{"formula": "low-density a-InGaZnO4 (ρ = 5.53 g/cm³)", "case": "In atom (bonded to 6 O at 2.05 to 2.32 Å), non-defective cell, melt-quench realization 3", "xc": "LAK on r2SCAN geometries", "remark": "such values missed their lab check, which had only other elements; a learned potential made the glass", "quadrupole coupling C_Q of ¹¹⁵In [MHz]": 223}